Simulation summary

With r2SCAN meta-GGA, we obtain for dhcp metallic silver(0001) (4.7 Å film) a surface energy of 0.91 J/m². Experiment gives Ag (Fm-3m) a mean surface energy of 1.1 J/m² (at the melting point).
With r2SCAN+D3(BJ), we obtain for Al<sub>5</sub>GaAs<sub>4</sub>Sb<sub>2</sub> (Cm) (remark: doubtful: it includes the strain energy of another functional's geometry) an energy of mixing from Al3As2Sb and Ga3As2Sb in the Imm2 structure of -3.167 meV/atom.
With r2SCAN meta-GGA, we obtain for B1 sodium bromide(110) (4.2 Å film) an ionization potential of 6.47 eV.
With PBE+D3(BJ), we obtain for antiperovskite Sr<sub>3</sub>PbO (remark: doubtful) a shear modulus (Hill average) of 38.02 GPa, a Young's modulus (Hill average) of 89.85 GPa, an elastic constant C11 of 91.27 GPa, an elastic constant C12 of 24.91 GPa, an elastic constant C44 of 41.64 GPa and a Poisson's ratio (Hill average) of 0.182.
Calculations on the (110) surface of coloradoite (mercury(II) telluride) (4.6 Å film) with PET-OMat-S (machine-learned potential) yield a surface energy of 0.07 J/m².
With SevenNet-0 (machine-learned potential), we obtain for a neutral O vacancy defect (site 6 of 6) in ordered Al<sub>0.5</sub>Ga<sub>1.5</sub>O<sub>3</sub> (Cm) (30-atom cell, from the pure elements) a defect formation energy of 5.17 eV.
Calculations on VNiSi (F-43m) with DFT (PBEsol) yield a net moment of 0.29 μB per atom.
With AM05, we obtain for Pb substituting for In (site 3 of 4) in In4GaAs2Sb3 (Cm) (1 in 12) (remark: doubtful: it includes the strain energy of another functional's geometry) a substitution energy of 0.74 eV.
With PBE+D3(BJ), we obtain for a neutral Ti vacancy defect (site 2 of 2) in ordered Hf<sub>0.2</sub>Ti<sub>0.8</sub>Se<sub>2</sub> (P-3m1) (45-atom cell, from the pure elements) a defect formation energy of 5.88 eV.
Calculations on Mg<sub>2</sub>ZnSi<sub>2</sub>GeP<sub>6</sub> (Cm) with DFT (PBE) yield a density of states within about 0.4 eV of the Fermi level of 0.239 states/eV per atom.
With r2SCAN meta-GGA, we obtain for ordered TiSn<sub>0.5</sub>Ge<sub>0.5</sub>O<sub>4</sub> (Immm) a volume of 10.6 Å³ per atom.
With r2SCAN meta-GGA, we obtain for Sn<sub>9</sub>Pb<sub>3</sub>O<sub>16</sub> (C222) an energy of formation of -1.28 eV per atom.